Calculated properties

PtAl (C2/m) by r2SCAN → unscreened plasma energy of the conduction electrons 4.99 eV, lowest bare plasma energy over all polarisations 3.10 eV, lowest bulk plasmon energy 21.00 eV, fraction of incident sunlight absorbed by an opaque specimen 47 %, light transmittance τ_v of a 10 nm layer 23 %, hyperbolic window width 0.30 eV
MgPd2Si (Pnma) by r2SCAN → hyperbolic window width 0.00 eV, mean interband ε″ (800–2500 nm) 35
ZnGa6Sn (P-1) by r2SCAN → C11 112 GPa, C12 36.5 GPa, C13 52.2 GPa, C22 96.4 GPa, C23 42.2 GPa, C33 72.4 GPa
CrNi4Ru (C2/m) by r2SCAN → Fermi-level DOS projected onto Cr 3d orbitals (per eV per Cr atom) 1.11, Fermi-level DOS projected onto Ni 3d orbitals (per eV per Ni atom) 0.96, Fermi-level DOS projected onto Ru 4d orbitals (per eV per Ru atom) 1.43
NiIr2Ga3 (P4/mmm), 193Ir Mössbauer parameters by r2SCAN → Ir isomer shift δ (vs. Ir metal) -1.04 mm/s
RbAuZrTe3 (P21/m) by r2SCAN+rVV10 → energy above the convex hull 0.0 meV per atom, cohesive energy 3.95 eV/atom, ρ 6.63 g/cc, SOC-corrected formation energy -0.916 eV/atom
TaI2Br5 (I4mm) by r2SCAN+rVV10 → net spin moment with SOC 0.21 μB per formula unit
LaPt2Zn (Pmmn) by r2SCAN → density of states at the Fermi energy including spin-orbit interaction 0.36 per eV per atom, cohesive energy E_c including the spin-orbit interaction 4.84 eV/atom
RhIrGe4 (C2/c) by r2SCAN → density of states at the Fermi energy including spin-orbit interaction 0.40 per eV per atom
HoMoC2 (Pnma) by r2SCAN → average Bader volume of Ho 13.4 Å3, average Bader volume of Mo 12.5 Å3, average Bader volume of C 12.7 Å3
Li3Tm3ZrSe8 (R-3m) by r2SCAN (remark: 4f levels left out) → energy above the convex hull 4 meV per atom, ρ 5.87 g/cc
V3MnAl2 (P4mm) by r2SCAN → worst-axis resistivity scaling figure of merit ρ_0 × λ 652 ×10⁻¹⁶ Ω m², degree of spin polarization of the current 55 %
YCu2ScTe4 (P2/m) by HSE06 → calculated direct gap E_g^dir 1.15 eV, calculated E_g (with SOC) 0.49 eV, calculated smallest direct gap including spin–orbit coupling (SOC) 0.91 eV
Ce2At3Br3 (P-6) by r2SCAN+rVV10 → energy above the convex hull 12 meV per atom, ρ 6.71 g/cc
Pt3P2S8 (P-3m1) by r2SCAN+rVV10 → heat of formation -0.35 eV/atom
Mg4MnB10 (P6/mmm) by r2SCAN → Bader partial charge averaged over Mg sites 1.67 e, Bader partial charge averaged over Mn sites 1.07 e, Bader partial charge averaged over B sites -0.78 e